- a-InGaZnO4 at a low density of 5.53 g/cm³, O atom (bonded to 1 In, 1 Ga and 1 Zn at 1.83 to 2.14 Å), defect-free, quenched sample 8: LAK on r2SCAN geometries (remark: such values missed their lab check; a learned potential made the glass) NQCC C_Q for ¹⁷O 4.98 MHz